First-principles data

Calculations on ordered W$_{0.75}$Mo$_{0.25}$S$_2$ [Pmm2] (-1.5% (010) biaxial strain, out-of-plane dimension fixed) with GFN1-xTB (tight binding) yield a m$_e$* of 1.08 m_0.
Calculations on InGa$_2$Bi$_3$ [I-4m2] (+2% isotropic strain within the (001) plane) with DFT-PBE yield a calculated band-gap energy of 0.0 eV.
Calculations on PbSrTi$_2$O$_6$ [Fm-3m] with MACE-MPA-0+D3(BJ) (machine-learned potential) (remark: without LO-TO splitting) yield a highest optical phonon frequency at Γ of 804 cm⁻¹.
Calculations on Si2GeN4 [P21/m] (-1.2% biaxial strain in the (100) plane) with GFN1-xTB (tight binding) yield a m$_e$* of 1.26 m_0.
With DFT-PBEsol, we obtain for Ti$_4$Ru$_5$Ni [P4/mmm] (-1% isotropic strain within the (110) plane) a perpendicular strain ε$_⊥$ along the (110) normal of 0.816 %.
Calculations on zinc-blende AlP [F-43m] (+2.25% shear strain between [110] and [001]) with PW91 (remark: doubtful) yield a m$_e$* of 0.33 m_0.
With DFT-PBEsol, we obtain for Mg$_3$NiSi$_2$O$_8$ [Pmc2$_1$] a net magnetic moment μ of 0.1 μB per atom.
With DFT (LDA), we obtain for HfVO$_4$ [P2$_1$] (ferromagnetic order) a net magnetic moment μ of 0.2 μB per atom.
Calculations on ordered K$_{0.5}$Na$_{0.5}$AlTe$_2$ [I422] with rev-vdW-DF2 yield a lowest zone-centre optic mode frequency (negative when imaginary) of 49.31 cm⁻¹.
Calculations on W2Ta [P-3m1] with EAM (force field) (remark: without LO-TO splitting) yield a highest optical phonon frequency at Γ of 186 cm⁻¹.
With DFT-PBE, we obtain for MgPbO3 [R3c] a volume per atom of 13 A^3/atom.
With DFT-PBEsol, we obtain for TaWMo$_2$N$_4$ [P3m1] (+0.5% strain applied along the [0001] axis) a lattice constant a of 2.846 Å, a cell parameter along the c axis of 22.98 Å, a ρ of 12.62 g cm⁻³, a mean NN distance of 2.175 Å, a minimum first-shell coordination distance d$_{min}$ of Mo of 2.157 Å and a longest center-to-vertex distance in the Mo coordination polyhedron of 2.192 Å.
With DFT-PBE, we obtain for Ge$_5$C [P-62m] (-1% isotropic strain within the (0001) plane) a lattice constant a of 6.524 Å, a cell parameter along the c axis of 6.148 Å, a ρ of 5.497 g cm⁻³, a mean NN distance of 2.109 Å, a minimum first-shell coordination distance d$_{min}$ of Ge of 2.060 Å and a longest center-to-vertex distance in the Ge coordination polyhedron of 2.467 Å.
With DFT (r2SCAN), we obtain for NbW$_2$Mo$_3$ [Cmm2] (+3% isotropic strain within the (010) plane) a lattice constant a of 3.272 Å, a cell length b of 4.384 Å, a cell parameter along the c axis of 13.91 Å, a ρ of 12.45 g cm⁻³, a mean NN distance of 2.735 Å and a minimum first-shell coordination distance d$_{min}$ of Mo of 2.735 Å.
Calculations on beta-hafnium nitride iodide with optB88-vdW yield a calculated band-gap energy of 0.8 eV.
With DFT-PBEsol, we obtain for Fe$_3$Co$_2$Ni [P-3m1] (+0.75% isotropic strain within the (0001) plane) a volume per atom of 11 A^3/atom.
With DFT-PBEsol, we obtain for Si$_2$GeO$_6$ [C222] a calculated band-gap energy of 4.4 eV.
Calculations on NiCdO4 [Amm2] with PBE+D3(BJ) yield an average DOS within approximately ±0.2 eV of the Fermi level of 0.511 states/eV per atom, a spin polarization P close to the Fermi level of -16.53 % and a max. atomic spin moment m$_s$ of 0.181 μB.
Calculations on ordered Ge$_{0.75}$Si$_{0.25}$ [P6$_3$mc] with DFT-PBE (remark: without LO-TO splitting) yield a highest optical phonon frequency at Γ of 378 cm⁻¹.
With Stillinger-Weber (force field), we obtain for ordered Cd$_{0.5}$Zn$_{0.5}$S$_{0.5}$Se$_{0.5}$ [P3m1] (at 2 GPa) (remark: without LO-TO splitting) a highest optical phonon frequency at Γ of 437 cm⁻¹.
Calculations on NbSi$_4$C$_5$ [P3m1] with PBE+D2 yield an average DOS within approximately ±0.2 eV of the Fermi level of 0.339 states/eV per atom.
Calculations on MgCoO2 [P3m1] with DFT (LDA) (remark: not the ground state) yield a net magnetic moment μ of 0.8 μB per atom.
With LAK, we obtain for H-phase Ti$_2$AlC (remark: doubtful: it includes the strain energy of another functional's geometry) an enthalpy of formation of -0.8 eV/atom.
Calculations on Zn3Bi2S2Cl8 [C2/m] with PBE+D3(BJ) yield a volume per atom of 24 A^3/atom.
With PBE0, we obtain for CuTl$_5$Se$_8$ [P-42m] a calculated direct gap E$_g$,dir of 0.834 eV.
Calculations on SrAu$_2$As$_2$ [P4/nmm] with SevenNet-l3i5 (machine-learned potential) yield a volume per atom of 23 A^3/atom.
With DFT-PBEsol, we obtain for VSi$_5$C$_6$ [P-4m2] (+1.5% strain applied along the [001] axis) an average DOS within approximately ±0.4 eV of the Fermi level of 0.211 states/eV per atom, a strain energy of 1.914 meV/atom and a σ (uniaxial, tension positive) of 4.216 GPa.
Calculations on B$_6$NP$_2$As$_3$ [P3m1] with DFT (r2SCAN) yield a volume per atom of 12 A^3/atom.
With DFT (LDA), we obtain for Fe$_4$Co$_5$Pt [Cmmm] (+0.5% strain applied along the [001] axis) a calculated band-gap energy of 0.0 eV.
With PET-OMat-S (machine-learned potential), we obtain for WO3 [P4/nmm] (+1.5% uniaxial strain along [001]) (remark: without LO-TO splitting) a highest optical phonon frequency at Γ of 992 cm⁻¹.
Calculations on tetragonal titanium dihydride (+0.8% isotropic strain within the (001) plane) with vdW-DF2 yield an average DOS within approximately ±0.2 eV of the Fermi level of 0.502 states/eV per atom, a mean Fermi velocity ⟨v$_F$⟩ of 2.089 10⁵ m/s, a strain energy of -0.049 meV/atom and a direction-averaged in-plane stress σ$_{ip}$ (positive for tension) of 0.956 GPa.
With DFT-PBEsol, we obtain for ordered In$_{0.5}$Ga$_{1.5}$NAs [Pm] (+0.75% isotropic strain within the (001) plane) a lattice constant a of 6.116 Å, a cell length b of 3.607 Å, a cell parameter along the c axis of 6.366 Å, a ρ of 5.937 g cm⁻³, a mean NN distance of 2.134 Å and a minimum first-shell coordination distance d$_{min}$ of Ga of 1.979 Å.